Simulation summary

At the r²SCAN+D3(BJ)-ATM level, neutral interstitial strontium (Sr_i) in tetragonal Sr2Zn4InAl3 in P-4m2 (30-atom cell, from the pure elements) (remark: doubtful) shows a formation energy of 3.38 eV.
At the r2SCAN level, a neutral Ni vacancy (site 1 of 2) in Ti6Ni7Al16 in Fm-3m (29-atom cell) shows a mean outward shift of the defect site's first shell of neighbours of -0.044 Å and a largest shift of a host atom of 0.044 Å.
At the r2SCAN level, the (10-10) surface of Sc2ZrN3 in P-3m1 (13.8 Å film) shows a mean distance to the nearest neighbour of 2.160 Å, a distance between the film's outermost nuclei of 12.51 Å and a shortest distance between two atoms of 2.006 Å.
At the r²SCAN+D3(BJ)-ATM level, an atomically thin sheet of monoclinic ZrS2I2 in C2/m (1 layer) shows a calculated smallest direct gap of 1.798 eV.
According to r2SCAN, Ge substituting for In (next to 12 Cu, 3 In and 1 Mg) in MgCu8In3 in P3m1 (1 in 9) has a density of states within about 0.4 eV of the Fermi level of 0.233 states/eV per atom.
At the HSE06 level, neutral indium on the aluminum site (In_Al) in tetragonal In2Al2PAs3 in P-4m2 (32-atom cell) shows a mean outward shift of the defect site's first shell of neighbours of 0.132 Å and a largest shift of a host atom of 0.134 Å.
At the r2SCAN level, the (100) surface of Hg2ZnS3 in Cmc21 (6.0 Å film) shows a surface energy of 0.27 J/m².
According to PBEsol+DMFT, a phosphorus dopant on a sulfur site (P_S) (next to 2 Co, 1 Cr and 1 Mg) in orthorhombic MgCoCrS4 in Imma (1 in 16) has a largest lasting moment of a d shell in the paramagnet of 3.156 μB and a largest instantaneous moment of a d shell of 3.381 μB.
At the HSEsol level, a thin (010)-oriented layer of Al2Si2O7 (about 12 Å thick (on the ordered crystal's own axes)) shows an ionization potential of 8.82 eV.
At the LDA level, a neutral vacant carbon site (Va_C) in trigonal Ge3Si2C in P3m1 (24-atom cell) shows a density of states within about 0.4 eV of the Fermi level of 0.211 states/eV per atom.
According to LDA, trigonal RhCo in P-3m1 (remark: doubtful: it includes the strain energy of another functional's geometry) has a formation energy of 0.10 eV per atom.
At the HSE06 level, a neutral vacant tantalum site (Va_Ta) (site 2 of 4) in cubic Ta15Ru in Pm-3m (32-atom cell) shows a density of states within about 0.4 eV of the Fermi level of 0.920 states/eV per atom.